RPBE//r²SCAN+rVV10 predicts that the reaction Mg* + 2 Cl* + 2 CF3COOH(g) → Mg vacancy + Mg(CF3COO)2(g) + 2 HCl(g) at a top Mg atom (originally bonded to 5 Cl) on MgCl2(10-14) (1.56 nm² cell) (remark: r2SCAN+rVV10 missed its lab check on which materials etch) has an overall reaction energy, normalized per atom removed of 1.64 eV.
r²SCAN+rVV10//rev-vdW-DF2 gives BH2 coadsorbed with acac on Ru(0001) (acac preadsorbed at 2.5 nm⁻²) (1.59 nm² cell, acac: acetylacetonate) (remark: the same calculation in rev-vdW-DF2 missed its lab check on clean surfaces; the clean surface's cell may differ in width) a ΔΔE_ads vs. clean surface (positive = weaker binding) of 0.49 eV.
r²SCAN+rVV10 gives the etch step (*Si)2GeCl2 → the surface without it + GeCl2(g) (GeCl2 leaving; once the site has reacted with 1 Cl2) on Si0.5Ge0.5(100)(2×1) with one Cl per dimer atom (initial Ge site coordination: 2 Cl at 2.14/2.24 Å + 2 Si at 2.37/2.46 Å, A_cell = 1.22 nm²) (remark: includes the strain of a crowded layer; one random arrangement of the alloy) a ZPVE correction to the reaction barrier of -0.04 eV and a zero-point contribution to ΔE_rxn to the separated products of -0.08 eV.
LC-ωPBE-D3(BJ)/SMD//B3LYP-D4 gives the aqueous cleavage of the Si-O bond of Si(OSiH3)3-OH (a cluster model of SiO2) by HF with acetic acid (3 further explicit waters, etchant at 1 mol/L, its parts already together, associative path) (remark: this method missed its lab check; the change with temperature is unreliable) a log10 of the reaction rate per bond in 1/s from the Eyring equation at 80 °C with the preassociated etchant complex at 1 M of 2.4.
r²SCAN+rVV10 gives the etch step (*O)3SiCl + HF(g) + H2O(g) → (*O)3SiF + HCl(g) + H2O(g) (HF replacing Cl, with H2O as the proton's relay) on α-cristobalite SiO2(101) with a surface chlorine density of 4.9 nm⁻² (1.63 nm² surface cell) a Si-F distance at the transition state (a bond that the reaction forms) of 1.84 Å, a O-H distance at the transition state (a bond that the reaction forms) of 1.09 Å, a Cl-H distance at the transition state (a bond that the reaction forms) of 2.12 Å, a scissile F–H bond length in the transition structure of 1.28 angstrom, a scissile O–H bond length in the transition structure of 0.99 angstrom and a scissile Si–Cl bond length in the transition structure of 2.17 angstrom.
rev-vdW-DF2 predicts that a parallel bilayer of WSi2N4 in AbBcBbA BcCaCcB stacking (sites lettered from the bottom, anions in capitals) (remark: not checked against measurements) has a potential step (top vacuum minus bottom vacuum) of 139.2 mV, a frequency of the shearing vibration between rigid layers of 14.8 cm-1, a rigid-layer breathing mode frequency of 27.2 cm-1 and a mean on-site electrostatic potential of the top layer with respect to that of the bottom layer of 135.7 mV.
r²SCAN+rVV10 gives an unsupported (110) nanosheet comprising 8 cationic layers of orthorhombic Pca21-HfO2 (polar axis along c, 1 NH3 adsorbed on each surface per 36 Å² cell) (remark: not checked against measurements) a layer-averaged cation Bader charge (cation layer 1 from the surface, mean of top and bottom) of 2.61 e, a layer-averaged cation Bader charge (cation layer 2 from the surface, mean of top and bottom) of 2.66 e, a layer-averaged cation Bader charge (cation layer 3 from the surface, mean of top and bottom) of 2.66 e and a layer-averaged cation Bader charge (cation layer 4 from the surface, mean of top and bottom) of 2.66 e.
r²SCAN + one-dimensional multiphonon theory with HSE06 coupling predicts that Ru_Zr in monoclinic ZrO2 [P21/c, monoclinic] (μ_tot(q = +2) = 2 μB, μ_tot(q = +1) = 3 μB) (remark: the spin is unsure; a lower electronic state was found; the carrier changes its orbital on the way; the host also self-traps holes; from an extrapolated curve; such values missed their lab check badly, and real capture can be far faster) has a direct multiphonon-emission cross section for valence-band hole capture at room temperature, q = +1 of 1.1e-21 cm².
harmonic transition-state theory on RPBE//rev-vdW-DF2 gives loss of one O atom from adsorbed WOF4 to the surface, forming WF4* and O*, on Si-terminated WSi2(112) in the tetragonal phase (remark: a lower path, on which other bonds change too, may exist; only an estimate, as no saddle converged) a log10 of the forward rate constant in s⁻¹ at 200 °C of -8.8, a log10 of the forward rate constant in s⁻¹ at 300 °C of -5.2, a log10 of the forward rate constant in s⁻¹ at 400 °C of -2.7 and a log₁₀ of the surface reaction probability per collision from the gas phase at 300 °C of -21.7.
B2GP-PLYP-D3(BJ)//ωB97X-D3(BJ) gives the gas-phase DI channel e⁻ + MoSF4 → 2e⁻ + MoSF3⁺ + F (remark: not checked against measurements) a minimum energy thermochemically required for the reaction at 0 K of 12.83 eV.
HSE06-D3(BJ)//r²SCAN+rVV10 gives the ligand transfer F* + SiBr4 → Br* + SiFBr3, which hands Br to the added Al atom (originally bonded to 5 F) on α-AlF3(01-12) with one added AlF3 unit (1.92 nm² cell) (remark: r2SCAN+rVV10 missed its lab check on barriers; a higher saddle may lie on the way; a lower path may exist; the barrier may be largely the molecule's release from another site) an intrinsic barrier from the adsorbed state of 1.41 eV, an E_TS relative to the separated reactants of 0.65 eV, a reverse activation barrier relative to the adsorbed products of 1.12 eV and an effective barrier including desorption, defined as the largest rise from any state to a later state of 1.41 eV.
RPBE-D3//r²SCAN+rVV10 predicts that EtCOOH adsorbed on diamond(100)-(2×1), with one H on each dimer atom (molecularly adsorbed at 0.99 per nm²) (remark: not checked against measurements) has an E_ad (negative values indicate attraction to the surface) of -0.34 eV.